HfO2(-111) (monoclinic, fluorinated surface, 18.3 F/nm²), reaction Hf* + 4 F* + 2 Ga(NMe2)3(g) → Hf vacancy + HfF2(NMe2)2(g) + 2 GaF(NMe2)2(g) at a top Hf atom (originally bonded to 6 F; already out on the surface, 6.3 Å from its lattice site), rebuilt surface structure, A_cell = 1.31 nm² / ωB97M-V//r2SCAN+rVV10 (remark: r2SCAN+rVV10 missed its lab check on which materials etch; the surface has many rebuilt forms, and lower ones may exist; the surface is metastable, as it has a lower form) / overall ΔE per removed atom: 3.44 eV